DFT results

Calculations on Ca4Cu3Al [Pmm2, No. 25] with r2SCAN meta-GGA yield a hyperbolic spectral bandwidth Δ(ħω) of 0.00 eV and an average interband ε₂ between 800 and 2500 nm of 31. With r2SCAN meta-GGA, we obtain for YHfCu6 [Pmm2] a hyperbolic spectral bandwidth Δ(ħω) of 0.00 eV and an average interband ε₂ between 800 and 2500 nm of 37.